Calculated properties

We ran transition-state theory on rev-vdW-DF2//r2SCAN+rVV10 on tricarbonyl(2,3-dimethylbutadiene)ruthenium adsorbed on clean Ru(0001) surface (1.01 nm² cell) (remark: this method missed its lab check on desorption) and found that its Arrhenius E$_{des}$ for intact molecular desorption at 250 °C is 3.48 eV, its lg(k$_{des}$/s⁻¹), molecular desorption, T = 150 °C is -20.7, its lg(k$_{des}$/s⁻¹), molecular desorption, T = 250 °C is -12.7, its lg(k$_{des}$/s⁻¹), molecular desorption, T = 350 °C is -7.4 and its lg(k$_{des}$/s⁻¹), molecular desorption, T = 450 °C is -3.5.

We ran transition-state theory on ωB97M-V//r2SCAN+rVV10 on Si2Cl6 adsorbed on methylated a-SiO$_2$ (SiOCH model) with 2.8 Si-CH$_3$ and 1.4 OH per nm² (1.45 nm² cell) (remark: not checked against measurements; one patch of a glass that a learned potential made; the slab may have a lower form) and found that its Arrhenius E$_{des}$ for intact molecular desorption at 250 °C is 0.48 eV, its lg(k$_{des}$/s⁻¹), molecular desorption, T = 150 °C is 11.0, its lg(k$_{des}$/s⁻¹), molecular desorption, T = 250 °C is 12.2 and its lg(k$_{des}$/s⁻¹), molecular desorption, T = 350 °C is 12.9.